Q: What does r²SCAN+D3(BJ)-ATM give for a 2D form of YBr3 [R-3] (4 ML)?
A: The ionisation energy is 7.76 eV.